First-principles data

Cu2O(100) model of the Cu native oxide, with 5.6 bridging OH sites per nm², reaction [C4H9O3P]H* + Ru(EtCp)2 → [C4H9O3P]Ru(EtCp)* + EtCpH (Ru(EtCp)2 = bis(ethylcyclopentadienyl)ruthenium) at a full inhibitor layer of butylphosphonic acid (bound by BuPO3H2 + OH* → PC4H10O3* + H2O; 5.6 per nm²), 1.43 nm² supercell | rev-vdW-DF2//r²SCAN+rVV10 (remark: not checked against measurements; a surface atom is drawn up, over an unknown barrier; from a constrained structure, not a true saddle) | ΔE‡ relative to the separated reactants 8.03 eV
amorphous SiO2 with 4.1 OH per nm², reaction O-[C8H11O2Si]* + Ru(EtCp)2 → O-Ru(EtCp)* + [C8H11O2Si]EtCp (Ru(EtCp)2 = bis(ethylcyclopentadienyl)ruthenium) at a full inhibitor layer of trimethoxy(phenyl)silane (bound by SiPh(OMe)3 + H* → SiC8H11O2* + CH4O; 2.1 per nm²), less one molecule per cell,, 1.45 nm² cell | optB88-vdW//r²SCAN+rVV10 (remark: not checked against measurements; a higher saddle may lie on the way; from a constrained structure, not a true saddle; one patch of a glass that a learned potential made; the reference layer relaxed to a lower form; the slab has a lower form) | ΔE‡ relative to the separated reactants 3.30 eV | ETS − EIS, with the adsorbed state as initial state (IS) 4.58 eV
amorphous Si3N4 surface with 4.3 NH2 nm⁻² and 4.3 NH nm⁻², reaction Mo(CO)6 → Mo(CO)5* + CO at a full inhibitor layer of 1,2,4-triazole (bound by triazole + NH2* → C2H2N3* + NH3; 3.4 per nm²), 1.16 nm² supercell | ωB97M-V//r²SCAN+rVV10 (remark: not checked against measurements; its edge-sharing tetrahedra may be unusually reactive; one patch of a glass that a learned potential made; the slab has a lower form) | ΔE‡ relative to the separated reactants 0.83 eV | ETS − EIS, with the adsorbed state as initial state (IS) 1.58 eV | transition-state destabilization by the inhibitor (positive if raised), inhibited minus uninhibited surface at their respective best sites 0.27 eV | reaction energy with the products still adsorbed, referenced to the separated reactants 0.56 eV | reaction energy to the fully separated products, referenced to the separated reactants 0.71 eV
non-crystalline HfO2 with 6.7 surface OH groups per square nanometer, reaction [C2H5S]* + HfCp(NMe2)3 → NMe2* + [C2H5S]Hf(C5H5)(NMe2)2 (HfCp(NMe2)3 = (cyclopentadienyl)tris(dimethylamido)hafnium) at a full inhibitor layer of ethanethiol (bound by EtSH + OH* → C2H5S* + H2O; 3.3 per nm²), 1.19 nm² supercell | HSE06-D3(BJ)//r²SCAN+rVV10 (remark: not checked against measurements; an unconfirmed saddle; one patch of a glass that a learned potential made) | ΔE‡ relative to the separated reactants 0.38 eV | ETS − EIS, with the adsorbed state as initial state (IS) 1.38 eV
bare TiN(100) surface, reaction [C2F3O2]* + MoCl5 → Cl* + [C2F3O2]MoCl4* at a full inhibitor layer of CF3COOH (bound by CF3COOH → C2O2F3* + ½ H2; 5.6 per nm²), 1.78 nm² supercell | rev-vdW-DF2//r²SCAN+rVV10 (remark: not checked against measurements; from a constrained structure, not a true saddle) | ΔE‡ relative to the separated reactants 4.04 eV | ETS − EIS, with the adsorbed state as initial state (IS) 4.33 eV
non-crystalline Al2O3 with 7.2 surface OH groups per square nanometer, reaction [C2H3O2]* + Ru(tmm)(CO)3 → [C2H3O2]Ru(tmm)(CO)2* + CO (Ru(tmm)(CO)3 = tricarbonyl(trimethylenemethane)ruthenium) at a full inhibitor layer of acetic acid (bound by AcOH + OH* → C2H3O2* + H2O; 5.4 per nm²), 1.11 nm² supercell | ωB97M-V//r²SCAN+rVV10 (remark: not checked against measurements; an unconfirmed saddle; one patch of a glass that a learned potential made; the reference layer relaxed to a lower form; the slab has a lower form) | ΔE‡ relative to the separated reactants 1.00 eV | ETS − EIS, with the adsorbed state as initial state (IS) 1.60 eV
non-crystalline InGaZnO4 with 6.9 surface OH groups per square nanometer, reaction O-[C3H9Si]* + HfCl4 → O-HfCl3* + [C3H9Si]Cl at a full inhibitor layer of (dimethylamino)trimethylsilane (bound by SiMe3(NMe2) + H* → SiC3H9* + C2H7N; 3.4 per nm²), 1.16 nm² supercell | ωB97M-V//r²SCAN+rVV10 (remark: not checked against measurements; one patch of a glass that a learned potential made; the slab has a lower form) | ΔE‡ relative to the separated reactants 1.32 eV | ETS − EIS, with the adsorbed state as initial state (IS) 1.75 eV | reaction energy with the products still adsorbed, referenced to the separated reactants 1.26 eV | reaction energy to the fully separated products, referenced to the separated reactants -0.02 eV
Al3O3N (amorphous), reaction Al-O + H2O → Al-OH + H-O of one molecule with one Al-O bond, one 1.85 Å bond picked for low TS energy and forming Al–O–Al angles of 132° and 139°, with 4 O and 1 N on the attacked Al and 3 Al on the leaving O | PBE0-D3(BJ) on r²SCAN+rVV10 geometries (remark: barely checked against measurements; a learned potential made the glass; other bonds change too; probably about 0.2 eV too low, to judge by coupled cluster on molecules; the search is unsure in glasses with a metal; a higher saddle may lie on the way) | ETS (vs. free gas + empty glass) 0.04 eV
CaMgSi2O6 (amorphous), reaction Si-O + H2O → Si-OH + H-O of one molecule with one Si-O bond, attack at Si with 4 O nearest neighbors, breaking a typical 1.68 Å bond to O, which has 2 Si and 1 Ca neighbors and bond angles of 89° and 124° with that bond | r²SCAN+rVV10 (remark: barely checked against measurements; a learned potential made the glass; other bonds change too; probably about 0.2 eV too low, to judge by coupled cluster on molecules; the search is unsure in glasses with a metal; includes a lasting rearrangement of the glass) | ETS (vs. free gas + empty glass) 1.37 eV
low-k organosilicate glass (SiCOH) with a 1:3 CH3:Si ratio (Si30C10O55H30 supercell), reaction Si-CH3 + H2O → Si-OH + CH4 of one molecule with one Si-CH3 bond, attack on Si bonded to 3 O and 1 C, cleaving one typical 1.83 Å bond to C that carries 3 H and 1 Si, at 110°, 111° and 111° to that bond | r²SCAN+rVV10 (remark: barely checked against measurements; the glass is a bond-switching model; probably about 0.2 eV too low, to judge by coupled cluster on molecules) | ETS (vs. free gas + empty glass) 1.68 eV | ΔE‡ relative to the molecule's lowest minimum beside the bond 2.15 eV
m-ZrO2(-111) surface hydroxylated with 4.5 bridge-bonded OH per nm², reaction O-H* + SiH(NMe2)3 → O-SiH(NMe2)2* + HNMe2 (first ligand exchange), 1.33 nm² surface cell | RPBE//r²SCAN+rVV10 (remark: r2SCAN+rVV10 missed its lab check on barriers) | ΔETS with reactants at infinite separation as reference 1.37 eV | reverse barrier from the adsorbed products 0.60 eV | max(Ej − Ei) over all states i and later states j of the reaction path, including the desorbed state 1.57 eV
Mo(110)-(2×1)-O (0.5 ML, threefold hollow sites), reaction Hf(NMe2)4 → Hf(NMe2)3* + NMe2* (Hf(NMe2)4 = tetrakis(dimethylamido)hafnium), 1.12 nm² supercell | r²SCAN+rVV10 (remark: this method missed its lab check on barriers; from a constrained structure, not a true saddle) | ΔE‡ relative to the separated reactants 0.24 eV